When orthorhombic Zr2Cu2Al (Cmmm, #65) is calculated with DFT-r2SCAN, the imaginary part of the dielectric constant due to interband transitions at 0.5 eV is 91, the imaginary part of the dielectric constant due to interband transitions at 0.75 eV is 47, the imaginary part of the dielectric constant due to interband transitions at 1 eV is 36, the imaginary part of the dielectric constant due to interband transitions at 1.25 eV is 27, the imaginary part of the dielectric constant due to interband transitions at 1.5 eV is 25 and the imaginary part of the dielectric constant due to interband transitions at 2 eV is 17.

When monoclinic Sr6ScRu2O12 (C2/m, #12) is calculated with DFT-r2SCAN, the abs(CQ) for Ru is 49.1 MHz and the highest nuclear quadrupole resonance frequency of ruthenium is 13.4 MHz.